Task: estimate the r²SCAN+rVV10 result for Ti2V3P5 (Cmcm).
Answer: D_calc 4.57 g/cc, energy above the lowest-energy combination of other phases 24 meV per atom, E_coh 5.31 eV/atom and density of states at the Fermi energy 0.42 per eV per atom